Simulation summary

wurtzite-structure (B4) CoO(0001) with 5.7 bridging OH per nm², standing in for the native oxide of cobalt, reaction [C2H5O]* + Ru(tmm)(CO)3 → [C2H5O]Ru(tmm)(CO)2* + CO (Ru(tmm)(CO)3 = tricarbonyl(trimethylenemethane)ruthenium) at a full inhibitor layer of ethanol (bound by EtOH + OH* → C2H5O* + H2O; 5.7 per nm²), less one molecule per cell,, at a gas pressure of 10 Pa, in a 1.40 nm² simulation cell
functional: transition-state theory on HSE06-D3(BJ)//r2SCAN+rVV10
remark: not checked against measurements; from a constrained structure, not a true saddle; other bonds change too; the final products' energy is unknown; with estimated vibrations
log10 of the net rate per site in s⁻¹, ignoring competing reactions (150 °C): -39.9
log10 of the net rate per site in s⁻¹, ignoring competing reactions (250 °C): -32.4
log10 of the net rate per site in s⁻¹, ignoring competing reactions (350 °C): -27.3

amorphous SiO2 with 4.1 OH per nm², reaction O-H* + AlH3(NMe3) → O-AlH2(NMe3)* + H2 (AlH3(NMe3) = trihydrido(trimethylamine)aluminium) at a full inhibitor layer of (dimethylamino)trimethylsilane (bound by SiMe3(NMe2) + H* → SiC3H9* + C2H7N; 2.8 per nm²), less one molecule per cell,, 1.45 nm² cell, gas at 10 Pa
functional: transition-state theory on ωB97M-V//r2SCAN+rVV10
remark: not checked against measurements; one patch of a glass that a learned potential made; the slab has a lower form; with estimated vibrations
log10 of the net rate per site in s⁻¹, ignoring competing reactions (150 °C): -3.8
log10 of the net rate per site in s⁻¹, ignoring competing reactions (250 °C): -3.2
log10 of the net rate per site in s⁻¹, ignoring competing reactions (350 °C): -2.9

amorphous Si3N4 with 4.3 F and 4.3 NH per nm², reaction Ru(dmbd)(CO)3 → Ru(dmbd)(CO)2* + CO (Ru(dmbd)(CO)3 = tricarbonyl(2,3-dimethylbutadiene)ruthenium), 1.16 nm² cell, gas at 10 Pa
functional: transition-state theory on HSE06-D3(BJ)//r2SCAN+rVV10
remark: r2SCAN+rVV10 missed its lab check on sticking probabilities; a higher saddle may lie on the way; an unconfirmed saddle; an upper limit; its edge-sharing tetrahedra may be unusually reactive; one patch of a glass that a learned potential made; the slab has a lower form
log10 of the net rate per site in s⁻¹, ignoring competing reactions (150 °C): -11.8
log10 of the net rate per site in s⁻¹, ignoring competing reactions (250 °C): -9.6
log10 of the net rate per site in s⁻¹, ignoring competing reactions (350 °C): -8.2
log10 of the net rate per site in s⁻¹, ignoring competing reactions (450 °C): -7.1

TiN(111), with a full layer of O in the places of the next N, and H on one O in three, carrying the product of O-H* + CoCp2 → O-Co(C5H5)* + CpH, reaction Co(C5H5)* + H2 → CoH(C5H5)* + H* (with that H on an atom that held the fragment), at a gas pressure of 10 Pa, in a 0.93 nm² simulation cell
functional: transition-state theory on rev-vdW-DF2//r2SCAN+rVV10
remark: not checked against measurements; the precursor's own reaction is doubtful; the product can fall back, so it assumes a further step that takes 1 s; the reference surface isn't in its lowest form; with estimated vibrations
log10 of the net rate per site in s⁻¹, ignoring competing reactions (150 °C): -15.3
log10 of the net rate per site in s⁻¹, ignoring competing reactions (250 °C): -14.7
log10 of the net rate per site in s⁻¹, ignoring competing reactions (350 °C): -14.3
log10 of the net rate per site in s⁻¹, ignoring competing reactions (450 °C): -14.0

bare Ru(0001), reaction [C3H5O]* + HfCl4 → Cl* + [C3H5O]HfCl3* at a full inhibitor layer of acetone (bound by acetone → C3H5O* + ½ H2; 4.4 per nm²), 1.57 nm² cell, gas at 10 Pa
functional: transition-state theory on rev-vdW-DF2//r2SCAN+rVV10
remark: not checked against measurements; from a constrained structure, not a true saddle; the product can fall back, so it assumes a further step that takes 1 s; the top may be a constrained point on the way into the layer; with estimated vibrations
log10 of the net rate per site in s⁻¹, ignoring competing reactions (150 °C): -4.3
log10 of the net rate per site in s⁻¹, ignoring competing reactions (250 °C): -6.0
log10 of the net rate per site in s⁻¹, ignoring competing reactions (350 °C): -7.1

amorphous HfO2 film surface with an areal OH density of 6.7/nm², reaction [C4H9S]* + HfCpCl3 → Cl* + [C4H9S]Hf(C5H5)Cl2 (HfCpCl3 = trichloro(cyclopentadienyl)hafnium) at a full inhibitor layer of butanethiol (bound by BuSH + OH* → C4H9S* + H2O; 3.3 per nm²), at a gas pressure of 10 Pa, in a 1.19 nm² simulation cell
functional: transition-state theory on r2SCAN+rVV10
remark: not checked against measurements; from a constrained structure, not a true saddle; in the adsorbed product the ligand only bridges to the surface; one patch of a glass that a learned potential made; the constraint may raise the top; the products lie above the transition state; with estimated vibrations
log10 of the net rate per site in s⁻¹, ignoring competing reactions (150 °C): -0.5
log10 of the net rate per site in s⁻¹, ignoring competing reactions (250 °C): 0.1
log10 of the net rate per site in s⁻¹, ignoring competing reactions (350 °C): -0.2

a-MoO3 with 4.1 OH/nm² (Mo native oxide model), reaction C2H5O* + H2O → EtOH + OH* at a full inhibitor layer of ethanol (bound by EtOH + OH* → C2H5O* + H2O; 3.4 per nm²), at a gas pressure of 10 Pa, in a 1.46 nm² simulation cell
functional: transition-state theory on optB88-vdW//r2SCAN+rVV10
remark: r2SCAN+rVV10 missed its lab check on layers' densities and losses; one patch of a glass that a learned potential made; the loss may only thin the layer
log10 of the net rate per site in s⁻¹, ignoring competing reactions (150 °C): -2.9
log10 of the net rate per site in s⁻¹, ignoring competing reactions (250 °C): -2.3
log10 of the net rate per site in s⁻¹, ignoring competing reactions (350 °C): -1.8
log10 of the net rate per site in s⁻¹, ignoring competing reactions (450 °C): -1.5

bare W(110), reaction [C4H9S]* + SiH3(NSi2H6) → NSi2H6* + [C4H9S]SiH3 at a full inhibitor layer of butanethiol (bound by BuSH → C4H9S* + ½ H2; 6.1 per nm²), less one molecule per cell,, 1.48 nm² cell, gas at 10 Pa
functional: transition-state theory on optB88-vdW//r2SCAN+rVV10
remark: not checked against measurements; from a constrained structure, not a true saddle; other bonds change too; the reference layer relaxed to a lower form; the top may be a constrained point on the way into the layer; with estimated vibrations
log10 of the net rate per site in s⁻¹, ignoring competing reactions (150 °C): -8.1
log10 of the net rate per site in s⁻¹, ignoring competing reactions (250 °C): -6.5
log10 of the net rate per site in s⁻¹, ignoring competing reactions (350 °C): -5.5

bare Cu(100), reaction HfCp(NMe2)3 → Hf(C5H5)(NMe2)2* + NMe2* (HfCp(NMe2)3 = (cyclopentadienyl)tris(dimethylamido)hafnium), 1.01 nm² cell, gas at 10 Pa
functional: transition-state theory on optB88-vdW//r2SCAN+rVV10
remark: r2SCAN+rVV10 missed its lab check on sticking probabilities; crowded by its periodic images; the adsorbed molecule has a nearly broken bond; the product can fall back, so it assumes a further step that takes 1 s
log10 of the net rate per site in s⁻¹, ignoring competing reactions (150 °C): -0.2
log10 of the net rate per site in s⁻¹, ignoring competing reactions (250 °C): -2.8
log10 of the net rate per site in s⁻¹, ignoring competing reactions (350 °C): -5.1
log10 of the net rate per site in s⁻¹, ignoring competing reactions (450 °C): -6.7

distorted bare cubic TaN(100) surface, reaction Hf(NMe2)4 → C8H23HfN4* + H* (by C-H scission, on the surface's metal atoms; Hf(NMe2)4 = tetrakis(dimethylamido)hafnium) at a full inhibitor layer of ethanol (bound by EtOH → C2H5O* + ½ H2; 7.8 per nm²), less one molecule per cell,, at a gas pressure of 10 Pa, in a 1.54 nm² simulation cell
functional: transition-state theory on r2SCAN+rVV10
remark: not checked against measurements; a product has no bond to the surface, and might desorb; assumes that the H is carried off; its electronic state is in doubt; the ideal slab's distortion is peculiar to this cell; with estimated vibrations
log10 of the net rate per site in s⁻¹, ignoring competing reactions (150 °C): -29.6
log10 of the net rate per site in s⁻¹, ignoring competing reactions (250 °C): -25.6
log10 of the net rate per site in s⁻¹, ignoring competing reactions (350 °C): -22.9

bare molybdenum(110), reaction AlCl3 → AlCl2* + Cl* at a full inhibitor layer of butanethiol (bound by BuSH → C4H9S* + ½ H2; 5.9 per nm²), at a gas pressure of 10 Pa, in a 1.54 nm² simulation cell
functional: transition-state theory on r2SCAN+rVV10
remark: not checked against measurements; from a constrained structure, not a true saddle; other bonds change too; the inhibitors move aside, over an unknown barrier; the top may be a constrained point on the way into the layer; with estimated vibrations
log10 of the net rate per site in s⁻¹, ignoring competing reactions (150 °C): -25.7
log10 of the net rate per site in s⁻¹, ignoring competing reactions (250 °C): -20.7
log10 of the net rate per site in s⁻¹, ignoring competing reactions (350 °C): -17.3

a-TiO2/O-Ru(EtCp)* with 4.1 OH nm⁻², formed via O-H* + Ru(EtCp)(NC4H4) → O-Ru(EtCp)* + pyrrole, reaction Ru(EtCp)* + H2 → RuH(EtCp)* + H* (with that H on an atom that held the fragment), at a gas pressure of 10 Pa, in a 1.46 nm² simulation cell
functional: transition-state theory on rev-vdW-DF2//r2SCAN+rVV10
remark: not checked against measurements; one patch of a glass that a learned potential made; the path runs on past a lower product; the product can fall back, so it assumes a further step that takes 1 s; with estimated vibrations
log10 of the net rate per site in s⁻¹, ignoring competing reactions (150 °C): -20.7
log10 of the net rate per site in s⁻¹, ignoring competing reactions (250 °C): -18.7
log10 of the net rate per site in s⁻¹, ignoring competing reactions (350 °C): -17.3
log10 of the net rate per site in s⁻¹, ignoring competing reactions (450 °C): -16.3

Si(100)-(2×1), with one NH2 and one H on each dimer, and every NH2 on the same side of the row, reaction N-H* + MoCl5 → N-MoCl4* + HCl, 1.18 nm² cell, gas at 10 Pa
functional: transition-state theory on optB88-vdW//r2SCAN+rVV10
remark: r2SCAN+rVV10 missed its lab check on sticking probabilities; a higher saddle may lie on the way; includes a rearrangement of the surface; other bonds change too; the adsorbed by-product has given its proton to another atom; the adsorbed molecule has a nearly broken bond; the saddle covers only part of the step; the saddle may be that of another motion
log10 of the net rate per site in s⁻¹, ignoring competing reactions (150 °C): 4.1
log10 of the net rate per site in s⁻¹, ignoring competing reactions (250 °C): 4.1
log10 of the net rate per site in s⁻¹, ignoring competing reactions (350 °C): 4.1
log10 of the net rate per site in s⁻¹, ignoring competing reactions (450 °C): 4.1

amorphous InGaZnO4 film surface with an areal OH density of 6.9/nm², reaction HfCp(NMe2)3 → Hf(C5H5)(NMe2)2* + NMe2* (with further changes of bonds; HfCp(NMe2)3 = (cyclopentadienyl)tris(dimethylamido)hafnium), at a gas pressure of 10 Pa, in a 1.16 nm² simulation cell
functional: transition-state theory on rev-vdW-DF2//r2SCAN+rVV10
remark: this method missed its lab check on sticking probabilities; a lower path may exist; crowded by its periodic images; one patch of a glass that a learned potential made; other bonds change too; the product can fall back, so it assumes a further step that takes 1 s; the slab has a lower form; with estimated vibrations
log10 of the net rate per site in s⁻¹, ignoring competing reactions (150 °C): -9.5
log10 of the net rate per site in s⁻¹, ignoring competing reactions (250 °C): -7.7
log10 of the net rate per site in s⁻¹, ignoring competing reactions (350 °C): -8.8
log10 of the net rate per site in s⁻¹, ignoring competing reactions (450 °C): -10.2

bare cobalt(0001), reaction C5H14NSi* → CH3* + C4H11NSi* at a full inhibitor layer of (dimethylamino)trimethylsilane (bound by SiMe3(NMe2) → SiC5H14N* + ½ H2; 2.0 per nm²), in-plane cell area 1.47 nm²
functional: transition-state theory on optB88-vdW//r2SCAN+rVV10
remark: r2SCAN+rVV10 missed its lab check on layers' densities and losses; faster ways of decomposing weren't searched; the product can fall back, so it assumes a further step that takes 1 s; the products may lie far above their lowest places; with estimated vibrations
log10 of the net rate per site in s⁻¹, ignoring competing reactions (150 °C): -3.3
log10 of the net rate per site in s⁻¹, ignoring competing reactions (250 °C): -2.9
log10 of the net rate per site in s⁻¹, ignoring competing reactions (350 °C): -2.6
log10 of the net rate per site in s⁻¹, ignoring competing reactions (450 °C): -2.4

amorphous Al2O3 surface with 7.2 F atoms per nm², reaction [C6H6N]H* + Ru(EtCp)2 → [C6H6N]Ru(EtCp)* + EtCpH (Ru(EtCp)2 = bis(ethylcyclopentadienyl)ruthenium) at a full inhibitor layer of aniline (bound by aniline → aniline*; 0.9 per nm²), at a gas pressure of 10 Pa, in a 1.11 nm² simulation cell
functional: transition-state theory on ωB97M-V//r2SCAN+rVV10
remark: not checked against measurements; an unconfirmed saddle; one patch of a glass that a learned potential made; the separated products may be too high; the slab has a lower form; with estimated vibrations
log10 of the net rate per site in s⁻¹, ignoring competing reactions (150 °C): -17.7
log10 of the net rate per site in s⁻¹, ignoring competing reactions (250 °C): -14.4
log10 of the net rate per site in s⁻¹, ignoring competing reactions (350 °C): -12.2

clean (111) face of CoSi2 exposing a Si-Co-Si triple layer, reaction HfCl4 → HfCl3* + Cl* at a full inhibitor layer of aniline (bound by aniline → C6H6N* + H*; 3.6 per nm²), less one molecule per cell,, at a gas pressure of 10 Pa, in a 1.10 nm² simulation cell
functional: transition-state theory on optB88-vdW//r2SCAN+rVV10
remark: not checked against measurements; an unconfirmed saddle; the product can fall back, so it assumes a further step that takes 1 s; with estimated vibrations
log10 of the net rate per site in s⁻¹, ignoring competing reactions (150 °C): 0.1
log10 of the net rate per site in s⁻¹, ignoring competing reactions (250 °C): -2.2
log10 of the net rate per site in s⁻¹, ignoring competing reactions (350 °C): -3.9

OH-terminated hexagonal La2O3(0001) at a coverage of 10.0 OH nm⁻², reaction O-H* + HfCl4 → O-HfCl3* + HCl, at a gas pressure of 10 Pa, in a 1.20 nm² simulation cell
functional: transition-state theory on optB88-vdW//r2SCAN+rVV10
remark: r2SCAN+rVV10 missed its lab check on sticking probabilities; a higher saddle may lie on the way; includes a rearrangement of the surface; other bonds change too; the saddle may be that of another motion; the slab has a lower form; the surface has many forms, and lower ones may exist
log10 of the net rate per site in s⁻¹, ignoring competing reactions (150 °C): -1.6
log10 of the net rate per site in s⁻¹, ignoring competing reactions (250 °C): 1.7
log10 of the net rate per site in s⁻¹, ignoring competing reactions (350 °C): 3.7

clean C54-TiSi2(001), reaction HfCl4 → HfCl3* + Cl* at a full inhibitor layer of pyridine (bound by pyridine → C5H4N* + H*; 3.8 per nm²), less one molecule per cell,, at a gas pressure of 10 Pa, in a 1.57 nm² simulation cell
functional: transition-state theory on r2SCAN+rVV10
remark: not checked against measurements; a higher saddle may lie on the way; the product can fall back, so it assumes a further step that takes 1 s; the slab has a lower form; with estimated vibrations
log10 of the net rate per site in s⁻¹, ignoring competing reactions (150 °C): -18.1
log10 of the net rate per site in s⁻¹, ignoring competing reactions (250 °C): -14.6
log10 of the net rate per site in s⁻¹, ignoring competing reactions (350 °C): -12.3

OH-terminated wurtzite ZnO(0001) with a bridging hydroxyl density of 5.6 nm⁻², reaction MoO2Cl2 → MoO2Cl* + Cl* at a full inhibitor layer of aniline (bound by aniline + OH* → C6H6N* + H2O; 4.9 per nm²), less one molecule per cell,, at a gas pressure of 10 Pa, in a 1.44 nm² simulation cell
functional: transition-state theory on optB88-vdW//r2SCAN+rVV10
remark: not checked against measurements; from a constrained structure, not a true saddle; in the adsorbed product the ligand only bridges to the surface; other bonds change too; the polar slab has an unscreened field; the product can fall back, so it assumes a further step that takes 1 s; the top may be a constrained point on the way into the layer; the top of the way in, as none of the reaction's own was located; with estimated vibrations
log10 of the net rate per site in s⁻¹, ignoring competing reactions (250 °C): -2.1
log10 of the net rate per site in s⁻¹, ignoring competing reactions (400 °C): -3.6
log10 of the net rate per site in s⁻¹, ignoring competing reactions (550 °C): -5.4

amorphous Si2N2O substrate exposing 1.7 NH2, 3.4 OH and 3.4 NH sites per square nanometer, reaction N-H* + Hf(NMe2)4 → N-Hf(NMe2)3* + HNMe2 (Hf(NMe2)4 = tetrakis(dimethylamido)hafnium) at a full inhibitor layer of (dimethylamino)trimethylsilane (bound by SiMe3(NMe2) + H* → SiC3H9* + C2H7N; 2.5 per nm²), less one molecule per cell,, at a gas pressure of 10 Pa, in a 1.18 nm² simulation cell
functional: transition-state theory on ωB97M-V//r2SCAN+rVV10
remark: not checked against measurements; its edge-sharing tetrahedra may be unusually reactive; one patch of a glass that a learned potential made; the slab has a lower form; with estimated vibrations
log10 of the net rate per site in s⁻¹, ignoring competing reactions (150 °C): -15.6
log10 of the net rate per site in s⁻¹, ignoring competing reactions (250 °C): -14.4
log10 of the net rate per site in s⁻¹, ignoring competing reactions (350 °C): -13.6

Ge(100)-2×1:H, with a single H on every dimer atom, reaction MoOCl4 → MoOCl3* + Cl*, at a gas pressure of 10 Pa, in a 1.28 nm² simulation cell
functional: transition-state theory on rev-vdW-DF2//r2SCAN+rVV10
remark: this method missed its lab check on sticking probabilities; an electron probably moves on adsorption; the product can fall back, so it assumes a further step that takes 1 s; the saddle may be that of another motion; with estimated vibrations
log10 of the net rate per site in s⁻¹, ignoring competing reactions (150 °C): -13.2
log10 of the net rate per site in s⁻¹, ignoring competing reactions (250 °C): -13.1
log10 of the net rate per site in s⁻¹, ignoring competing reactions (350 °C): -13.1
log10 of the net rate per site in s⁻¹, ignoring competing reactions (450 °C): -13.1